Simulation summary

Compound  Symmetry  Case  Theory  Result
As<sub>2</sub>Ba<sub>2</sub>O<sub>2</sub>Zn<sub>3</sub>  I4/mmm  +3% biaxial strain in the (100) plane, other dimensions held  PBEsol+D3  E<sub>strained</sub> − E<sub>unstrained</sub> 16.58 meV per atom; mean biaxial stress (tension positive) 4.445 GPa
Mg<sub>2</sub>N<sub>4</sub>SiSn  I-4  +4.5% biaxial strain in the (001) plane  PBEsol  E<sub>strained</sub> − E<sub>unstrained</sub> 18.33 meV per atom; mean biaxial stress (tension positive) 5.114 GPa
CoNi2Si6  I4/mmm  -1% uniaxial strain along [100]  GFN1-xTB (tight binding)  E<sub>strained</sub> − E<sub>unstrained</sub> 0.542 meV per atom; uniaxial stress (+ tensile, − compressive) -0.944 GPa
AlAs<sub>3</sub>Ga<sub>2</sub>  P3m1  -2.4% biaxial strain in the (10-10) plane, other dimensions held  GFN1-xTB (tight binding)  E<sub>strained</sub> − E<sub>unstrained</sub> 12.69 meV per atom; mean biaxial stress (tension positive) -3.878 GPa